Calculated properties

Crystal; Space group; System; Functional; Remark; Result
wurtzite GaN; P63mc; Mn on Ga's site, in the growth that favours it most; r2SCAN with HSE06 band edges; -; "E_f(q = +2, E_F = E_VBM) -0.83 eV; E_f(q = +1, E_F = E_VBM) 0.12 eV"
Sr2BiV3O11; P-1; antisite vanadium on the Bi sublattice; r2SCAN with HSE06 band edges; further charges may be stable; "(+2/+1) charge transition level above the VBM 1.59 eV; (+2/+1) charge transition level below the CBM 2.46 eV; (+1/0) charge transition level above the VBM 2.17 eV; (+1/0) charge transition level below the CBM 1.88 eV; (0/-1) charge transition level above the VBM 3.21 eV; (0/-1) charge transition level below the CBM 0.84 eV"
trigonal AlAsO4(01-12) on a tetragonal Sr4As2O(001) substrate; -; -; r2SCAN+rVV10; -; "work of interfacial separation 1.30 J/m2; interface dipole barrier 1.34 eV"
GaN covered by a-Sc0.9Si0.1O1.55; -; -; r2SCAN with hybrid band edges; "a learned potential made the glass; this method missed its lab check"; valence band step from Sc0.9Si0.1O1.55 to GaN 0.795 eV
ZnBe3Te4; P-43m; Tb-on-Zn substitution; r2SCAN with HSE06 band edges; 4f levels left out; (0/-1) charge transition level below the CBM 0.36 eV
RbCuGaF6; C2; -; DFT (r2SCAN); -; "per-axis rms displacement of Rb atoms from equilibrium at 0 K 0.053 angstrom; per-axis rms displacement of Cu atoms from equilibrium at 0 K 0.047 angstrom; per-axis rms displacement of Ga atoms from equilibrium at 0 K 0.043 angstrom; per-axis rms displacement of F atoms from equilibrium at 0 K 0.069 angstrom"
CaMnNiAs2; I-4m2; -; r2SCAN + spin-orbit coupling; -; "anisotropy constant K -0.070 MJ/m³; magnetocrystalline energy -0.039 meV per magnetic atom"
Mg3Ir5B2; P4/mbm; -; DFT (r2SCAN); -; electric field gradient asymmetry η at the boron nucleus 0.13